Simulation summary

formula  symmetry  case  method  remark  result  measured
ordered Si₀.₅Ge₀.₅C₇  Imm2  +1.5% biaxial strain in the (100) plane  PBE  -  distance from Si to its farthest first-shell neighbor 1.824 Å; strain component in the direction normal to (100) -0.391 %  -
Ta₂N₂PBr  Pc  -  PBE  -  mass density 6.815 g cm⁻³; avg. NN distance rNN 2.225 Å; unit-cell edge length a 9.172 Å; lattice constant b 5.187 Å; c lattice constant 5.251 Å; β angle of the conventional unit cell 102.4 degrees  -
In₂Al₄PAs₅  Cm  -  PBEsol  -  ΔEf -0.35 eV per atom  -
chalcopyrite CGSe  -  -  r2SCAN  -  unit-cell edge length a 5.610 Å; c lattice constant 11.10 Å; mass density 5.536 g cm⁻³; avg. NN distance rNN 2.415 Å; shortest Ga–neighbor distance in the first coordination shell 2.432 Å; distance from Ga to its farthest first-shell neighbor 2.432 Å  a = 5.6 Å (chalcopyrite, X-ray diffraction), density = 5.56 g/cm³ (chalcopyrite)
GeBi2S2Te2  R3m  -  rVV10  -  V/N 29.0 A^3/atom  -
Sn₂Ge₂Se₅S₃  -  freestanding sheet, +2.4% biaxial strain in its plane  PET-MAD-S 1.6 (machine-learned potential)  -  strain energy 12.85 meV atom⁻¹; average in-plane stress σ2D (+ tensile, − compressive) 2.109 N/m  -
TaMo₃S₈  Pmm2  -  r²SCAN+D3(BJ)  -  unit-cell edge length a 3.214 Å; lattice constant b 12.20 Å; c lattice constant 5.569 Å; mass density 5.516 g cm⁻³; avg. NN distance rNN 2.411 Å; shortest Ta–neighbor distance in the first coordination shell 2.430 Å  -
MoSi2-type TaNi₂  -  +1.5% biaxial strain in the (100) plane  EAM (force field)  without LO-TO splitting  highest phonon wavenumber at q = 0 (without LO–TO splitting) 256 cm^-1  -
SnGe₂SiO₈  C2/m  +1.5% biaxial strain in the (001) plane  PBE0@PBE  -  theoretical electronic band gap 4.60 eV  -
rock-salt titanium(IV) carbide  -  at 9 GPa  r2SCAN  -  theoretical electronic band gap 0.00 eV  -
MoIrSi  F-43m  on the lattice of MoCoSi  LDA  -  D(E) averaged from about 0.2 eV below to about 0.2 eV above EF 0.594 states/eV per atom; mean magnitude of the group velocity on the Fermi surface 4.733 10⁵ m/s  -
ordered Sn₀.₅Ge₀.₅O₂  P2₁/c  -0.5% biaxial strain in the (001) plane  revPBE+D3  -  hole eff. mass (directional harmonic avg.) 1.554 m0  -
vacancy-ordered double perovskite dipotassium hexabromoplatinate  -  +3% biaxial strain in the (001) plane  LDA  -  mass density 4.931 g cm⁻³; avg. NN distance rNN 2.691 Å; shortest Br–neighbor distance in the first coordination shell 2.453 Å; distance from Br to its farthest first-shell neighbor 2.458 Å; strain component in the direction normal to (001) -4.114 %  unstrained K2PtBr6 (Fm-3m): density = 4.66 g/cm³ (297 K)
La2NiSnO6  P21/c  +1.5% biaxial strain in the (001) plane, other dimensions held  r²SCANh  -  theoretical electronic band gap 3.95 eV  -
Pb₉TiO₁₁  P4  -2.25% biaxial strain in the (001) plane  PBE+D3(BJ)  -  strain component in the direction normal to (001) 5.877 %  -
Ga₂AlAs₃  P3m1  +1% uniaxial strain along [11-20]  MACE-MPA-0 (machine-learned potential)  -  lowest optical-branch frequency at the BZ center (negative for an imaginary mode) 53.87 cm^-1  -